DFT results

Compound & Symmetry & Functional & Remark & Piezoelectric stress coefficient (e11) [C/m²] & Piezoelectric stress coefficient (e12) [C/m²] & Piezoelectric stress coefficient (e13) [C/m²] & Piezoelectric stress coefficient (e15) [C/m²] & Piezoelectric stress coefficient (e24) [C/m²] & Piezoelectric stress coefficient (e26) [C/m²] \\
\hline
Zn3TeS2 & Cc & r2SCAN meta-GGA & signs depend on the cell's orientation & 0.00 & -0.01 & -0.01 & 0.00 & 0.01 & -0.02 \\